DFT results

When the reaction GeF4(OH2)(g) + e⁻ → GeF4⁺(g) + H2O(g) + 2e⁻ is calculated with ωB97M-V//ωB97X-D3(BJ) (remark: not checked against measurements), the reaction threshold energy from thermochemistry at 0 K is 15.00 eV.
When the reaction SiClF2* → SiClF* + F* on Ni/Si-terminated NiSi(111) is calculated with rev-vdW-DF2, the F-Si bond length in the transition state (breaking bond) is 2.15 Å, the imaginary frequency of the transition state (magnitude, rigid slab) is 117 cm-1, the Q_ads^TS (Bader, net) is -0.56 e and the ZPE correction to the forward barrier is -0.04 eV.
We ran optB88-vdW on BH3 adsorbed on bare TiSi2(001), Strukturbericht type C54 (molecular adsorbate, areal density 0.64 nm⁻²) (remark: may include a relaxation of the slab itself; the thin slab distorts; the surface is metastable, as it has a lower form; a bond of the surface opens) and found that its shortest adsorbate–surface B–Si distance is 2.01 Å.
We ran PBE0-D3(BJ)//ωB97X-D3(BJ) on the gas-phase DEA reaction IrHF + e⁻ → IrF⁻ + H (remark: not checked against measurements; a ground state's spin is unsure) and found that its reaction threshold energy from thermochemistry at 0 K is 1.13 eV.